formula	system	method	remark	result
(101) surface of α-cristobalite SiO2 with a single-silanol density of 4.9 nm⁻²	surface O atom (bonded to H and Si, and to Hf of the adsorbate; level with the adsorbate-free surface's top heavy atom) beside the adsorbed product of the step Hf-O-H* + Sn(NMe2)4 → Hf-O-Sn(NMe2)3* + HNMe2 (earlier: HfCl4 binds at O-H and loses Cl as HCl, then H2O replaces the grafted group's Cl with OH, releasing HCl (three times)), at a coverage of 0.61/nm²	HSE06 ΔSCF on r²SCAN+rVV10 geometries	its lab check passed, but had no case like this; the product may have lower forms	core-level O 1s binding energy (from the vacuum level of the adsorbate-free surface, calibrated to one measured line) 539.43 eV; core-level O 1s binding-energy shift (relative to the substrate's own line) 1.48 eV
hydroxylated α-Al2O3(0001), with 15.3 bridging OH per nm²	surface O atom (bonded to 2 Al, and to Ga of the adsorbate; accepting an H bond from O; level with the adsorbate-free surface's top heavy atom) beside the adsorbed product of the step O-H* + GaEt3 → O-GaEt2* + C2H6, coverage 0.73 per nm²	HSE06 ΔSCF on r²SCAN+rVV10 geometries	its lab check passed, but had no case like this; the product may have lower forms	core-level O 1s binding energy (from the vacuum level of the adsorbate-free surface, calibrated to one measured line) 533.56 eV; core-level O 1s binding-energy shift (relative to the substrate's own line) -0.60 eV
bare monoclinic HfO2(-111)	surface O atom (bonded to 2 Hf, and to B of the adsorbate; level with the adsorbate-free surface's top heavy atom) beside intact adsorbed BCl3, coverage 0.76 per nm²	r²SCAN ΔSCF on r²SCAN+rVV10 geometries	its lab check passed, but had no case like this	core-level O 1s binding energy (from the vacuum level of the adsorbate-free surface, calibrated to one measured line) 536.31 eV; core-level O 1s binding-energy shift (relative to the substrate's own line) 0.82 eV; initial-state part of the O 1s shift (relative to the substrate's own line) 0.04 eV; final-state (screening) part of the O 1s shift (relative to the substrate's own line) 0.78 eV